Simulation summary

Crystal; Symmetry; System; Method; Remark; Equilibrium activation energy for diffusion by the vacancy mechanism, relative to its most stable site [eV]
W; Im-3m, cubic; Cu solute; PBEsol on r2SCAN geometries; the same calculation in r2SCAN missed its lab check on differences between solutes; 4.99
Ta; Im-3m, cubic; Na solute; optB86b-vdW on r2SCAN geometries; the same calculation in r2SCAN missed its lab check on differences between solutes; 3.45
Rh; Fm-3m; dissolved Li; r2SCAN meta-GGA; this method missed its lab check on differences between solutes; 3.48
Nb; Im-3m; dissolved W; r2SCAN meta-GGA; this method missed its lab check on differences between solutes; 4.17
Hf; P63/mmc; dissolved Al; PBEsol on r2SCAN geometries; the same calculation in r2SCAN missed its lab check on differences between solutes; 3.39
Ru; P63/mmc; dissolved Ni; r2SCAN meta-GGA; this method missed its lab check on differences between solutes; 4.72
Ir; Fm-3m, cubic; Cu solute; PBEsol on r2SCAN geometries; the same calculation in r2SCAN missed its lab check on differences between solutes; 4.31
Re; P63/mmc, hexagonal; Cu solute; RPBE on r2SCAN geometries; the same calculation in r2SCAN missed its lab check on differences between solutes; 4.70
Mo; Im-3m, cubic; Ag solute; optB86b-vdW on r2SCAN geometries; the same calculation in r2SCAN missed its lab check on differences between solutes; 3.60
Ti; P63/mmc, hexagonal; Ag solute; PBEsol on r2SCAN geometries; the same calculation in r2SCAN missed its lab check on differences between solutes; 2.81
Cu; Fm-3m, cubic; Hf solute; r2SCAN meta-GGA; this method missed its lab check on differences between solutes; 1.63
Zr; P63/mmc, hexagonal; W solute; PBEsol on r2SCAN geometries; the same calculation in r2SCAN missed its lab check on differences between solutes; 2.79